When Ni5AuSn2 (Amm2) is calculated with DFT-PBE, the density of states within about 0.2 eV of the Fermi level is 0.669 states/eV per atom.

When KBBF (KBe$_2$BO$_3$F$_2$) is calculated with DFT-PBE, the static permittivity is 5.7.

When CeNiAs (P63/mmc) is calculated with PET-OMat-S (machine-learned potential), the energy of formation is -1.02 eV/atom.

When ScLuO$_3$ (P2$_1$/m, #11) is calculated with DFT-PBEsol, the volume is 11.8 Å³/atom.

We ran DFT-PBEsol on Sn$_3$GeSi$_2$N$_8$ (Imm2, #44) and found that its longest distance from Si to its first shell of neighbours is 2.039 Å.

When Co$_2$Ni$_3$Si$_{10}$ (Immm, #71) ([100] axis strained uniaxially by -1.5%) is calculated with DFT-PBEsol, the energy relative to the unstrained cell is 1.893 meV/atom and the uniaxial stress, positive in tension is -3.171 GPa.

When a sheet of Ga4TeSeS2 is calculated with DFT-PBEsol (remark: doubtful), the electron affinity is 4.04 eV.

We ran DFT-PBEsol on NiAs-type RhBi (P6$_3$/mmc, #194) and found that its density of states within about 0.2 eV of the Fermi level is 0.672 states/eV per atom and its mean Fermi velocity is 6.208 10⁵ m/s.